Computed values

Formula	Symmetry	Case	Functional	DOS near E$_{F}$ (about ±0.2 eV) [states/eV per atom]
orthorhombic lanthanum titanium trioxide	Pnma, #62	(100) face, 8.4 Å thin film	HISS	0.344